Computed values

compound; system; functional; remark; result
Zn and Ti co-doped wurtzite GaN (12.5% and 12.5% of cation sites, respectively); zero stress, one Ga36Zn6Ti6N48 SQS supercell, best unconstrained minimum-energy path found for switching 48 f.u.; r2SCAN+rVV10; not checked against measurements; energy barrier to polarisation reversal, ΔE_b 97.5 meV per formula unit
La-doped wurtzite Al0.67Sc0.33N with La on 8.33% of cation sites; (0001) layer, +1% biaxial strain, one quasi-random Al28Sc16La4N48 structure, lowest polarization-inversion path found with no constraint on the path, 48 formula units; HSE06 on r2SCAN+rVV10 geometries; not checked against measurements; energy barrier to polarisation reversal, ΔE_b 54.6 meV per formula unit
Ca- and Mo-codoped o-HfO2 (Pca2₁), Ca at 6.25% and Mo at 6.25% of the cation sublattice; σ = 0, Hf28Ca2Mo2O64 SQS (one configuration), homogeneous P reversal through Pbcm, O anions traversing the metal planes; HSE06 on r2SCAN+rVV10 geometries; not checked against measurements; energy barrier to polarisation reversal, ΔE_b 171.9 meV per formula unit
polar orthorhombic (Pca21) ZrO2 with Si on 6.25% of the cation sites; (001) film at -2% biaxial strain, one quasi-random Zr30Si2O64 cell, uniform polarization reversal through the tetragonal structure; DFT (r2SCAN); not checked against measurements; "energy barrier to polarisation reversal, ΔE_b 30.0 meV per formula unit; energy of the polarization-reversed state with respect to the starting state, for a fixed dopant arrangement 12.2 meV per formula unit; ½ΔP on switching, c-axis component 49.0 μC cm⁻²"